Calculated properties

BaBeS2 (C2/c) by r²SCAN+rVV10 → volume 22.2 Å³/atom
Fe2TiSi (Fm-3m) by r²SCAN → density 6.93 g/cm³, energy above competing phases -37 meV/atom, cohesive energy 5.20 eV/atom